| crystal | symmetry | system | functional | remark | result | observed |
|---|---|---|---|---|---|---|
| In2GaSb3 (indium gallium antimonide) | P3m1 | neutral In-on-Sb antisite defect (site 4 of 6), 36-atom host supercell, chemical potentials taken from the elemental phases | DFT-r2SCAN | doubtful | energy of formation 1.45 eV | - |
| SrPd2GeP | I4mm | Pt-on-Pd substitution, 1/10 substitution | DFT-PBEsol | - | substitution energy E_sub 0.03 eV | - |
| FeSi-type RuSi | P213 | - | DFT-r2SCAN | - | a-axis lattice constant 4.709 Å | a = 4.703 Å (FeSi type) |
| CaMg6La intermetallic | P-6m2 | neutral Mg-on-La antisite defect, 48-atom host supercell, chemical potentials taken from the elemental phases | DFT-r2SCAN | - | energy of formation 0.46 eV | - |
| orthorhombic AgCNS | Pnnm | Ge substituting for S, 1 in 8 | SOGGA | doubtful | calculated HOMO-LUMO gap 0.000 eV | - |
| BaAlInPo4 | I222 | - | DFT-r2SCAN | - | calculated E_gap 0.98 eV | - |
| HfTa2Al2 intermetallic | P4/mbm | (101)-oriented surface, 10.8 Å thick layer | r²SCAN+SOC | - | calculated E_gap 0.00 eV | - |
| Ti2GeO6 | P42/mnm | (001) surface, 8.8 Å film | HISS | - | ionization potential (IP) 8.10 eV | - |
| TaNi | P4/nmm | (001) surface, 17.3 Å film | HISS+SOC | - | calculated E_gap 0.00 eV | - |
| stannous bromide | P-3m1 | sheet, 2 monolayers | rev-vdW-DF2 | - | ionization potential (IP) 6.60 eV | - |
| Cs2Ba3Cu2Sb2S10 | P-1 | Te-on-S substitution (site 1 of 5), 1/20 substitution | SevenNet-0 (machine-learned potential) | - | substitution energy E_sub 0.56 eV | - |
| monoclinic V6C5 | C2/m | neutral C vacancy (site 1 of 3), 33-atom supercell, C-rich conditions | TM | doubtful: it includes the strain energy of another functional's geometry | energy of formation 1.54 eV | - |
| Mo3B2 (molybdenum boride) | P4/mbm | Mg-on-Mo substitution (6-fold site), x_Mg = 8.33% | DFT-PBEsol | - | DOS within ~0.4 eV of EF 0.466 states/eV per atom | - |
| vanadium monoxide | - | (11-20) film, ~9 Å thick, outermost O replaced by S | DFT-PBEsol | - | DOS within ~0.2 eV of EF 0.731 states/eV per atom | - |
| Mg5ZnGa6 intermetallic | Immm | (001)-oriented surface, 6.3 Å thick layer | DFT (LDA) | - | DOS within ~0.2 eV of EF 0.485 states/eV per atom | - |
| Ni3In intermetallic | Pm-3m | (311)-oriented surface, 6.7 Å thick layer | HISS | - | net magnetic moment μ 0.63 μB per atom | - |
| Sc3Ir2In3 | P-62m | (10-10) surface, 6.4 Å film | HISS | - | DOS within ~0.2 eV of EF 0.533 states/eV per atom | - |
| PbTi3O7 | P21/m | - | MACE-MPA-0+D3(BJ) (machine-learned potential) | - | ΔEf -2.91 eV atom⁻¹ | - |
| SnGe2Se2Te | P3m1 | Ga-on-Ge substitution (site 2 of 4), 1/12 substitution | DFT-HSE06 | doubtful: it includes the strain energy of another functional's geometry | substitution energy E_sub -0.05 eV | - |
| Ba4Ti3SnS12 (barium titanium tin sulfide) | I4mm | - | DFT-r2SCAN | doubtful: the cell and its end members may not have kept one structure | E_mix (ref. BaTiS3 and BaSnS3, both P4mm) 27.61 meV/atom | - |
| Zr2TiPdTe8 (zirconium titanium palladium telluride) | Pm | sheet, 2 monolayers | DFT-r2SCAN | - | WF 4.82 eV | - |
| ScZnIn2 intermetallic | - | (001) film, ~7 Å thick ({0001} of the parent hexagonal lattice), outermost In replaced by Hg | WC | - | DOS within ~0.2 eV of EF 0.582 states/eV per atom | - |
| r-TiAl2 | - | Mg-on-Ti substitution, x_Mg = 5% | DFT (LDA) | - | DOS within ~0.4 eV of EF 0.454 states/eV per atom | - |
| La2YCu3O6 (lanthanum yttrium copper oxide) | C2/m | (110)-oriented surface, 3.6 Å thick layer | DFT-HSE06 | - | E_vac − E_CBM 1.83 eV | - |